Computed values

formula & system & functional & remark & largest depth attained by Ne along the inward normal from the uppermost host atom (negative above it) [Å] & closest-approach distance r$_{min}$ of the projectile to any silicon atom [Å] & maximum E$_{recoil}$ over all Si atoms of the slab [eV] \\
\hline
bare silicon (100) with p(2×2) dimer buckling & one impact of a neutral 25 eV Ne atom, incidence along the surface normal, lateral distance 1.79 Å to an Si atom at the top and 0.84 Å to an Si atom 1.4 Å below the top, slab temperature 0 K & r2SCAN molecular dynamics & one trajectory, not a mean & 1.58 & 1.40 & 4.31 \\